Calculated properties

According to LAK on r2SCAN geometries, AlAs (F-43m) with C on 1.56% of the Al sites (3.4×10²⁰ cm⁻³) (periodic array of neutral dopants, at the undoped r2SCAN lattice, no spin-orbit coupling) (remark: not checked against measurements) has a calculated band gap E_g of the undoped host of 2.168 eV.
According to r2SCAN, a Si vacancy with added H near the interface of SiO2 on 4H-SiC(11-20) (2.3 Å on the 4H-SiC side of interface 1) (remark: one site in one model; one charge is only metastable; the same calculation in HSE06 missed its lab check) has a -2/-3 CTL referenced to the 4H-SiC VBM of 2.66 eV.
At the PBE0-D3(BJ)/SMD//B3LYP-D4 level, F⁻ attack on a SiF3-OSiH3 cluster representing SiO2 with Si–O bond rupture in aqueous medium (6 additional explicit water molecules, 1 M etchant, associative mechanism) (remark: this method missed its lab check; no saddle was found, so a constrained structure stands in for it) shows a Gibbs energy of activation Δ‡G for TS1 measured from the isolated reactants (formation of the Si-F bond, 25 °C) of 21.8 kJ mol⁻¹.
At the PBEsol on HSE06 geometries level, Al on Hf's site next to a vacancy of O in HfO2 (space group Pca21) (charge 0, spin 1/2, on the O site with 4 Hf at a mean 2.18 Å, about C1 symmetry, nucleus: Hf with 6 O at 2.03 to 2.22 Å, 3.5 Å from the atom with the most spin) (remark: hardly checked against measurements for such a metal; the electron may be partly the host's own; the orbital term is left out, and may be large; the isotropic part lacks core polarization) shows a ¹⁷⁷Hf isotropic hyperfine parameter a_iso of 113 MHz and a dipolar ¹⁷⁷Hf hyperfine coupling constant T (A∥ = a_iso + 2T) of 11.6 MHz.
According to HSE06, the complex formed by calcium substituting for aluminum and zinc substituting for aluminum in w-AlN (charge 0, spin 1, about C1 symmetry, nucleus: Al with 4 N at 1.86 to 1.89 Å, 3.99 Å from the atom with the most spin) has a ²⁷Al C_Q of -3.71 MHz, an electric field gradient asymmetry parameter of 0.57, a site spin magnetisation (Voronoi-cell integration) of -0.002 electrons, a s-orbital spin population in the atom's PAW sphere of -0.003 electrons, an atomic p spin population ρ_p (PAW sphere) of -0.006 electrons and a d-orbital spin population in the atom's PAW sphere of 0.004 electrons.
According to DD-RSH-CAM, potassium at an interstitial site in ordered Hf0.5Zr0.5O2 (space group P21, No. 4) (ordered phase of the alloy) (remark: a lower state may be missing; the carriers may be the host's own; this method missed its lab check) has a charge-state transition level (+/0) referenced to the VBM of 5.42 eV and a charge-state transition level (+/0) under the CBM of 1.31 eV.
At the HSE06 on r2SCAN geometries level, an O atom (bonded to 3 Ga and 1 Zn; to 2 Ga and 2 Zn without the defect; 3.73 Å from the defect) at interstitial H (charge -1; as a hydroxyl; nearest metals Ga at 2.3 Å, Ga at 2.4 Å, Ga at 2.6 Å, Ga at 2.7 Å and Zn at 3.1 Å) in a-Ga-Zn-O (cation ratio Ga:Zn = 5:1) (remark: such values missed their lab check; a learned potential made the glass; metals trap two of the electrons) shows a ¹⁷O quadrupole coupling constant (C_Q) of -3.94 MHz.
At the r2SCAN level, F_i in the interfacial region of Si4O5N2 on Si(001) (0.6 Å inside a-Si4O5N2 from interface 2, Si coordination number 1 (q = +1) and 1 (q = -1)) (remark: one site in one model; shallow levels aren't counted; includes a wider rearrangement of the stack; its rebonding leaves an atom further out short of a bond) shows an equilibrium charge state at E_F = E_VBM of Si of 1 e and a thermodynamically stable charge state for E_F at the Si CBM of 0.00 e.
At the optB88-vdW//rev-vdW-DF2 level, the reaction MoCp2Cl2* → MoCp2Cl* + Cl* on Mo(110) precovered with 14.3 Zn per nm² (1.75 nm² cell) (remark: the same calculation in rev-vdW-DF2 missed its lab check on clean surfaces' barriers) shows an E_TS − E_IS, with the adsorbed reactant as initial state of 0.13 eV and a saddle-point energy with respect to the gaseous reactant of -1.24 eV.
At the LAK on r2SCAN geometries level, an H atom (neighbours Ga at 1.66 Å (which has 4 O), In at 2.15 Å (4 O); nearest O at 2.37 and 2.50 Å) at an O vacancy with one H 2.2 Å away (charge -1; as H on metal; the missing O was bonded to 2 Ga and 1 Zn; the metals nearest to the vacant site are Ga at 1.6 Å, Zn at 1.7 Å, Ga at 2.7 Å, Zn at 3.1 Å and Zn at 3.2 Å) in amorphous phase of In-Ga-Zn-O with 1:1:2 cation stoichiometry (remark: such values missed their lab check, which had only other elements; a learned potential made the glass; metals trap two of the electrons, and in HSE06 such forms are almost never as stable as charge +1; includes a lasting rearrangement of the glass) shows a quadrupolar coupling C_Q(²H) of 0.050 MHz and a quadrupolar asymmetry parameter η_Q of 0.47.
According to r2SCAN on HSE06 geometries, the complex formed by manganese substituting for gallium and fluorine at an interstitial site in wurtzite GaN (space group P63mc, No. 186) (charge -1, spin 2, about Cs symmetry, nucleus: N with 1 Mn at 1.95 Å and 3 Ga at 1.95 to 1.96 Å, 1.95 Å from the atom with the most spin) has a ¹⁴N quadrupole coupling constant e²qQ/h of -0.35 MHz and a site spin magnetisation (Voronoi-cell integration) of 0.000 electrons.
According to r2SCAN+rVV10, F2 on bare beta-Si3N4(0001) (coverage 0.67 per nm², reacted: split into 2 × F (on Si), 1 F-F bond opened) (remark: the surface is metastable, as it has a lower form) has a ΔE_c,nl on adsorption (nonlocal dispersion term) of -0.10 eV.
At the RPBE on r2SCAN geometries level, Ga migration by the vacancy mechanism in Ti2AlC (space group P63/mmc) (on Al's site, paired with a vacancy of Al) (remark: not checked against measurements) shows a solute–vacancy binding energy (positive = attractive) of 0.07 eV.
According to r2SCAN+rVV10, the band of the rock of CH3 bonded to N (mixed with the antisymmetric N-C stretch of CH3 bonded to N; the 2nd highest in wavenumber of 3 such; 8 modes per cell) at the reacting site after the step Zn-O-H* + Hf(NMe2)4 → Zn-O-Hf(NMe2)3* + HNMe2 (earlier: ZnMe2 binds at O-H and loses Me as CH4, then H2O replaces the grafted group's Me with OH, releasing CH4) on SiO2(101) (α-cristobalite, 4.9 single silanols/nm²) (A_cell = 1.6 nm²) (remark: not checked against measurements; the product may have lower forms) has an I_IR per cell (E ⊥ surface) of 7.0 km/mol.
At the rev-vdW-DF2 level, SiI3OCH3* ⟶ SiI2OCH3* + I* on the Si-terminated ZrSi2(021) surface (c < a < b) (remark: not checked against measurements) shows a reaction energy E_rxn, non-interacting separate adsorbates of -2.01 eV.
At the LDA on r2SCAN+rVV10 geometries level, a w-Al0.67Sc0.33N(0001) capacitor (Mo(110) electrodes, shorted, V = 0) (8 cation planes thick, ordered alloy with zigzag chains of the rarer cation, bcc Mo strained to fit the film, single domain, with Si in place of all the outermost cations at its top interface, polarized toward the top interface) (remark: not checked against measurements) shows a change in electron barrier height at the top interface relative to the stoichiometric interface of 0.55 eV.
According to LAK on r2SCAN geometries, an In atom (bonded to 6 O; 2.73 Å from the defect) at an O vacancy with one H 2.2 Å away (charge -1; as H on metal; the missing O was bonded to 2 In and 1 Zn; the metals nearest to the vacant site are In at 1.6 Å, In at 1.8 Å, Zn at 2.3 Å, In at 3.2 Å and In at 3.3 Å) in a-In-Zn-O (cation ratio In:Zn = 1:1) (remark: such values missed their lab check, which had only other elements; a learned potential made the glass; the structure isn't a minimum in HSE06; it may ionize in a larger cell; metals trap two of the electrons, and in HSE06 such forms are almost never as stable as charge +1) has a C_Q(¹¹⁵In) of 100 MHz.
At the binary-encounter-Bethe (BEB) theory on G0W0 levels//ωB97X-D3(BJ) level, gaseous CFBr (name: bromofluoromethylene) (remark: not checked against measurements) shows a 12 eV total electron ionisation (EI) cross-section of 0.155 Å², a 15 eV total electron ionisation (EI) cross-section of 1.06 Å², a 20 eV total electron ionisation (EI) cross-section of 2.45 Å², a 30 eV total electron ionisation (EI) cross-section of 4.58 Å², a 50 eV total electron ionisation (EI) cross-section of 6.39 Å² and a 70 eV total electron ionisation (EI) cross-section of 6.83 Å².
At the DD-r2SCAN level, the complex formed by lanthanum substituting for zirconium and nitrogen substituting for oxygen in zircon (ZrSiO4) (lowest formation energy configuration for each q) (remark: the spin is unsure; not checked against measurements) shows a relaxation volume in charge state 0 of 19.9 Å^3.
At the r2SCAN+rVV10 level, α-MoO3(010) following HBr adsorption on the bare surface to θ = 1.5 nm⁻² (A = 1.29 nm² per surface cell) (remark: from a provisional projection; the slab may be too thin) shows an average H–Br ICOHP of added H bonded to 1 Br of -6.90 eV and an average covalent bond order ICOBI between H and Br for newly added H bonded to 1 Br of 0.92.
According to r2SCAN, an O atom (bonded to 2 In and 2 Zn; 3.13 Å from the defect) at an O vacancy (charge 0; the missing O was bonded to 3 In and 1 Zn; nearest metals In at 2.0 Å, In at 2.1 Å, Zn at 2.5 Å, In at 2.7 Å and Zn at 2.9 Å) in amorphous phase of In-Ga-Zn-O with 3:1:1 cation stoichiometry (remark: such values missed their lab check; a learned potential made the glass; it may ionize in a larger cell) has a ¹⁷O quadrupole coupling constant (C_Q) of -2.37 MHz and a quadrupolar asymmetry parameter η_Q of 0.65.
At the all-electron r2SCAN ΔSCF on r2SCAN+rVV10 geometries level, a C atom (bonded to 2 H and 2 C; one of 2 alike) of gaseous 1,3-cyclohexadiene (chd) (molecule in vacuo) shows a C 1s BE shift from C with 4 bonded H neighbors in CH4 vapor of -0.16 eV.
According to RPBE//r2SCAN+rVV10, the etch reaction MgF2(s) + 2 Htfac(g) → Mg(tfac)2(g) + 2 HF(g) (tfac = trifluoroacetylacetonate) of bulk solid phase of MgF2 (space group P42/mnm) (remark: only r2SCAN+rVV10 has a lab check's verdict) has an overall energy of reaction per atom etched of 1.75 eV.
According to r2SCAN, an In atom (bonded to 4 O; 3.30 Å from the defect) at interstitial H (charge -1; as a hydroxyl; nearest metals Ga at 2.5 Å, Ga at 2.5 Å, Ga at 2.6 Å, Ga at 2.6 Å and Ga at 2.9 Å) in a-In-Ga-O (cation ratio In:Ga = 1:5) (remark: such values missed their lab check, which had only other elements; a learned potential made the glass; metals trap two of the electrons, and in HSE06 such forms are almost never as stable as charge +1; includes a lasting rearrangement of the glass) has a C_Q(¹¹⁵In) of -229 MHz and a quadrupolar asymmetry parameter η_Q of 0.53.
At the r2SCAN+rVV10 + transition-state theory with a kT/h prefactor level, an O vacancy near the interface of SiO2 on the polar faces of GaN (5.5 Å into the amorphous SiO2 from interface 2, the N face, (000-1), of GaN against SiO2, total charge 0, reaction: Si-Si + H2 → Si-H + H-Si) (remark: one path at one site in one model; may include a change elsewhere in the stack; not checked against measurements) shows a base-10 logarithm of the zero-point-corrected forward rate in s⁻¹ at 125 °C of -11.4, a base-10 logarithm of the zero-point-corrected forward rate in s⁻¹ at 400 °C of -1.2, a decadic logarithm of the ZPVE-corrected rate constant of the reverse reaction in s⁻¹ at 125 °C of -26.1 and a decadic logarithm of the ZPVE-corrected rate constant of the reverse reaction in s⁻¹ at 400 °C of -9.9.
At the r2SCAN level, a pair of substitutional molybdenum atoms on the Cu sublattice of Cu (space group Fm-3m, No. 225) (cell with 108 lattice sites, actual separation 2.37 Å, nominal site separation 2.53 Å, 4 mutual host neighbours) (remark: this method missed its lab check on indium's pairs in Cu and Ag; the interaction reaches far, so further shells and periodic images may matter) shows an E_b (positive if bound) of 1.133 eV.
At the HSE06-D3(BJ)//r2SCAN+rVV10 level, the reaction AsH2C(CH3)3(g) + CH3* → AsHC(CH3)3* + CH4(g) (exchange with a surface group; the molecule's H atom bonds to the surface group's C atom, and the rest of the molecule stays on the surface) at a surface In atom on otherwise clean (110)-oriented InP surface (with an H-terminated P neighbour, 1.47 nm² supercell) (remark: not checked against measurements) shows an activation barrier relative to the adsorbed state of 1.12 eV, a relative energy of the transition state (zero = separated reactants) of -0.20 eV and a reverse reaction barrier relative to the adsorbed product state of 1.36 eV.
According to rev-vdW-DF2 on r2SCAN+rVV10 geometries, one Zr atom on a substrate-free 1T-HfSe2 single layer with an isolated Se vacancy in the upper atomic plane of Se (remark: not checked against measurements; may not be converged; a trap on the path costs more to leave; from below, a trap on the path costs more to leave; assumes that the spin changes freely) has a ΔE‡ for downward passage through the sheet, relative to the landing site on the upper face of 1.46 eV and an E_a for penetration of the sheet from below, from the landing site of 1.65 eV.
According to CCSD(T)//ωB97X-D3(BJ), gaseous Rh(NH2)(chd) (name: amido(1,3-cyclohexadiene)rhodium) (remark: not checked against measurements) has a first vertical ionization energy of 7.60 eV, an adiabatic ionization energy (AIE) of 7.31 eV, an adiabatic electron affinity of 0.31 eV and an anion VDE of 0.71 eV.
At the optB86b-vdW on r2SCAN geometries level, Ge on Al's site in ScAl (space group Pm-3m) (rich limits set by the pure elements or spontaneous vacancies, ignoring other compounds) (remark: not checked against measurements) shows a heat of solution of bulk germanium at the Sc-rich limit of -1.15 eV and a heat of solution of bulk germanium at the Al-rich limit of -0.20 eV.
According to r2SCAN, a Zn atom (bonded to 4 O; 3.93 Å from the defect) at an O vacancy holding one H (charge +1; as H on metal; the missing O was bonded to 2 In, 1 Ga and 1 Zn; nearest metals Ga at 1.7 Å, In at 2.2 Å, In at 2.5 Å, Zn at 2.5 Å and Ga at 3.2 Å) in amorphous phase of In-Ga-Zn-O with 2:1:3 cation stoichiometry (remark: such values missed their lab check; a learned potential made the glass) has a ⁶⁷Zn quadrupolar coupling constant C_Q of -20.2 MHz and a quadrupolar asymmetry parameter η_Q of 0.33.
At the r2SCAN + transition-state theory with a kT/h prefactor level, an O vacancy near the interface of Al2O3 on In-terminated InP(001) (5.8 Å into the amorphous Al2O3 from interface 1, the upper cation-terminated (001) face of InP against Al2O3, total charge +1, reaction: H in the O vacancy → the vacancy + H on a nearby anion) (remark: one path at one site in one model; not checked against measurements) shows a base-10 logarithm of the zero-point-corrected forward rate in s⁻¹ at 125 °C of -16.4 and a base-10 logarithm of the zero-point-corrected forward rate in s⁻¹ at 400 °C of -4.2.